First-principles data

trigonal CoMnWO6 [P-31c, no. 163] by r²SCAN+U (remark: without LO-TO splitting) -> highest phonon wavenumber at q = 0 (without LO–TO splitting) 800 1/cm